Calculated properties

MgZn4Ga2 [P-1] by r²SCAN → real dielectric function ε1(633 nm) -29, dielectric loss factor ε″ at 633 nm wavelength 38
Sc2GaAs [Cmcm] by r²SCAN → real dielectric function ε1(633 nm) 7.1, dielectric loss factor ε″ at 633 nm wavelength 18
AuCd3 [P63cm] by r²SCAN → real dielectric function ε1(633 nm) -21, dielectric loss factor ε″ at 633 nm wavelength 38
BiScSe2 [R-3m] by r2SCAN+rVV10 → real dielectric function ε1(633 nm) 8.1, dielectric loss factor ε″ at 633 nm wavelength 11